gaseous Al(N(CH3)2)2(Me-amd), Me-amd: N,N'-dimethylacetamidinate / PBE0-D3(BJ) / shortest Al-N distance (centre to ligand): 1.794 Å / longest Al-N distance (centre to ligand): 1.939 Å / intrinsic atomic orbital charge on the central Al: 1.19 e / Bader charge on the central Al: 2.48 e
GaN (space group P63mc), ordered alloy formed by replacing 1 out of every 4 Ga atoms with Al, WZ, Ga3AlN4 cell, P3m1, net charge 0, full Al (0001) planes, pure shear on the (10-10)[-12-10] slip system, other σ_ij relaxed / DFT-r2SCAN / shortest Al-N distance (among the unstrained crystal's neighbours, at the highest stress): 1.88 Å / longest Al-N distance (among the unstrained crystal's neighbours, at the highest stress): 1.98 Å / shortest Ga-N distance (among the unstrained crystal's neighbours, at the highest stress): 1.92 Å / longest Ga-N distance (among the unstrained crystal's neighbours, at the highest stress): 2.00 Å
AlN (space group P63mc), wurtzite structure, in shear on (11-22) along [11-2-3], other stresses relaxed / DFT-r2SCAN / shortest Al-N distance (among the unstrained crystal's neighbours, at the highest stress): 1.88 Å / longest Al-N distance (among the unstrained crystal's neighbours, at the highest stress): 1.91 Å
gaseous [Al(NH2)3]2 / PBE0-D3(BJ) / shortest Al-N distance (centre to ligand): 1.790 Å / longest Al-N distance (centre to ligand): 1.950 Å / intrinsic atomic orbital charge on the central Al: 1.25 e / Bader charge on the central Al: 2.49 e / distance between the two central atoms: 2.824 Å
gaseous Al(Me-amd)I2, Me-amd: N,N'-dimethylacetamidinate / PBE0-D3(BJ) / shortest Al-N distance (centre to ligand): 1.894 Å / longest Al-N distance (centre to ligand): 1.897 Å / Al-I distance (centre to ligand): 2.493 Å / intrinsic atomic orbital charge on the central Al: 0.77 e / Bader charge on the central Al: 2.34 e
gaseous Al(iPr-amd)3, iPr-amd: N,N'-diisopropylacetamidinato / PBE0-D3(BJ) / shortest Al-N distance (centre to ligand): 1.994 Å / longest Al-N distance (centre to ligand): 2.032 Å / intrinsic atomic orbital charge on the central Al: 1.04 e / Bader charge on the central Al: 2.52 e